Simulation summary

When TiIn₂Sn (space group Pbam) is calculated with r²SCAN, the net moment is 0.00 μB/atom.